First-principles data

formula & space group & theory & lattice mismatch strain on GaN(0001) (best symmetry-preserving match) [%] & minimum matching area on GaN(0001) within 2% lattice mismatch [Å²] & ε_misfit for the best simple lattice match to GaN(0001) without symmetry breaking [%] & in-plane strain for the best simple epitaxial match to (0001)-oriented GaN [%] \\
\hline
Zn2Mn3Cr4GeSe3S5 & P31m & r²SCAN & 0.2 & 35 & 0.2 & 0.2 \\